Formula & Space group & System & Functional & Remark & Result & experimental value \\
\hline
trigonal Ga4TeSe2S & P3m1 & tellurium-site antimony, 1 out of 4 & PBE+D3(BJ) & - & substitution energy 1.0 eV & - \\
monoclinic WMo3Se3S3Te2 & Pm & neutral sulfur-on-selenium antisite defect (site 3 of 3), pure-element reservoirs, 24-atom supercell & MACE-MPA-0+D3(BJ) (machine-learned potential) & - & ΔEf -0.4 eV & - \\
orthorhombic FeCoB & Fmmm & (110)-oriented surface, 3.6 Å thin film & DFT (r2SCAN) & - & net magnetization 1.3 μ_B/atom & - \\
monoclinic ordered PtGe0.5Si0.5 & P21/m & - & optB88-vdW & - & volume 17 Å³/atom & - \\
dhcp cobalt & - & (0001)-oriented surface, 6.0 Å thin film & DFT (PBEsol) & - & electronic density of states near the Fermi level (within about 0.2 eV) 1.146 states/eV per atom; spin polarization P close to the Fermi level -74.46 %; max. atomic spin moment ms 1.768 μB & - \\
monoclinic HfSnS2Se2 & P2/m & sheet, layer count 1 & DFT (LDA) & - & E_vac − EF 6.1 eV & - \\
NaCl-type gadolinium antimonide & - & neutral antimony vacancy, 32 atoms per supercell & DFT (r2SCAN) & doubtful & electronic density of states near the Fermi level (within about 0.4 eV) 0.216 states/eV per atom; spin polarization P close to the Fermi level 25.61 %; total magnetic moment per cell 114.3 μB & - \\
quartz (silica) & P3221 & (10-10)-oriented surface, 11.4 Å thin film & revPBE+D3(BJ) & - & CBM depth below vacuum 4.6 eV & SiO2 (phase not stated): electron affinity 0.9 eV \\
AgLiCl2 & R-3m & (10-10) surface, 7.5 Å film & DFT (PBEsol) & - & surface formation energy 0.3 J/m2 & - \\
rhombohedral ordered Ga0.2Al0.8P & R3m & - & PET-OMAD-S (machine-learned potential) & - & volume 20 Å³/atom & - \\
CdZnIn4O8 & F-43m & N substituting for O (next to 3 In and 1 Zn), 6.25% N & DFT (PBEsol) & - & total magnetic moment per cell 0.999 μB; max. atomic spin moment ms 0.414 μB & - \\
lithium & - & (110) film, ca. 7 Å thick, outermost lithium exchanged for silver & DFT (r2SCAN) & - & E_vac − EF 4.0 eV & - \\
orthorhombic antimony selenoiodide & Pnma & - & PBEsol0 & doubtful: the step to a band edge, which was taken from another method's bands, may not hold here & calculated energy band gap 2.3 eV & optical gap 1.66 eV (single crystal, 300 K, optical transmission) \\
triclinic Mg3ZnGe2Si2N8 & P1 & - & DFT (PBEsol) & - & effective mass of electrons 0.29 m0 & - \\
Ta2O5 & Pmmn & (010) surface, 19.7 Å film & DFT (PBE) & - & ionization potential 5.6 eV & - \\
Fe3Ni & - & (111) film, ca. 8 Å thick, outermost iron exchanged for platinum & DFT (PBE) & - & net magnetization 1.3 μ_B/atom & - \\